Computed values

Nb4Mo in I4/m by WC -> theoretical E_g 0.00 eV
TiWMoIr in F-43m by r2SCAN -> mean atomic volume 15.2 A^3/atom
Ti2MoAl3 in P2/m by r2SCAN -> mean atomic volume 15.6 A^3/atom
YMn2Si2 in I4/mmm by LDA (remark: doubtful: it includes the strain energy of another functional's geometry) -> formation energy from the elements -0.63 eV/atom